Calculated properties

compound, space group, system, theory, E_g (HSE06+G0W0+SOC) [eV], "CBM spin splitting (G0W0+SOC, HSE06 starting point) [eV]", E(lowest empty d) − E_CBM (G₀W₀/HSE06 + SOC) [eV]
CsTiO2, I-42d, start: HSE06, spin-polarised G0W0@HSE06 (with PBEsol+U's spin-orbit coupling added), 2.49, 0.00, 0.00